First-principles data

formula & space group & case & theory & remark & result \\
\hline
Li8ZrW6N12 & C2/m, #12 & - & r²SCAN & without scattering by electrons & BTE-calculated LTC along the a axis at room temperature using r2SCAN 30.76 W m-1 K-1; component of the lattice thermal conductivity tensor along b at room temperature (DFT-r2SCAN, BTE) 51.37 W m-1 K-1; lattice contribution to the c-axis thermal conductivity at room temperature from Boltzmann transport theory at the r2SCAN level 6.13 W m-1 K-1; maximum directional lattice thermal conductivity at room temperature from the Boltzmann transport equation with r2SCAN 51.37 W m-1 K-1 \\
RbZnAuTe2 & Pbcm, #57 & temperature: 300 & Boltzmann equation in r²SCAN & - & mean relative phonon linewidth at room temperature (BTE, r2SCAN) 8.63 % \\
Be2H2Se & I-42d, #122 & - & TASK & - & theoretical energy difference ΔEg between the smallest direct and fundamental band gaps in TASK 0.12 eV \\
Ag2MgO4 & I41/a & - & r²SCAN+rVV10 & - & crystallographic density Dx 6.44 g cm⁻³; formation energy ΔEcp relative to the most competing phases 76 meV/atom; cohesive energy of the solid 3.69 eV/atom \\
lanthanum stannate (La2Sn2O7) & Fd-3m, #227 & (110) face & r²SCAN & - & surface energy per unit area 1.24 J/m2 \\
Ca2BiTaO6 & P2_1, #4 & (001) face & r²SCAN & - & valence band maximum below the vacuum level 4.89 eV \\
TlAu2InTe4 & I222, #23 & - & r²SCAN & - & G-modulus 10 GPa; Young's modulus 24 GPa \\
Cs2LuGaO4 & P6_3mc, #186 & - & r²SCANh & - & theoretical VBM–CBM gap 3.89 eV \\
KBaYWO6 & F-43m, #216 & temperature: 900, carriers: electrons, doping: 19 & r²SCAN's bands with HSE06's correction to the gap (with spin-orbit coupling) & - & theoretical Eg (with SOC) 3.92 eV \\
Cs2TiSnW2O8(AsO4)2 & P1, #1 & - & r²SCAN & - & ε_elec from r2SCAN 2.95 \\
LiTl2CrF6 & Fm-3m, #225 & - & r²SCAN & the magnetic order is undecided & maximum local magnetic moment 2.41 μB; volume magnetization μ0M 0.25 T; energy by which FM order is favored over the best competing order -1 meV per magnetic atom \\
K5InSe4 & P2_1/c, #14 & (110) face & r²SCAN+rVV10 & - & surface energy per unit area 0.29 J/m2 \\
Mg2AlTaN4 & Pmn2_1, #31 & - & r²SCAN & - & hydrostatic piezoelectric charge coefficient 4.1 pC/N; minimum principal strain per unit electric field along the polar axis -6.1 pC/N; maximum shear piezoelectric coefficient 16.9 pC/N; largest squared coupling factor of the thickness-shear mode 15.4 %; clamped-film sensing figure of merit 13.6 GV/m \\
hexagonal Ni3Sn & - & - & OFR2 & - & crystallographic density Dx 9.83 g cm⁻³; DOS(EF) 0.53 per eV per atom \\
Cu3ZnGa3 & P4mm, #99 & - & r²SCAN & - & ΔHf -0.06 eV/atom \\
Pb2TiO4 & P4_2/mbc, #135 & - & HSE & - & atomic volume 16.3 Å³/atom \\